{"compound": "YTeBr", "space_group": "Pmmn, #59", "method": "PET-MAD-S 1.6+D3(BJ) (machine-learned potential)", "Hill shear modulus [GPa]": 11.62, "polycrystalline Young's modulus (Hill) [GPa]": 29.84, "Hill-averaged Poisson ratio": 0.284}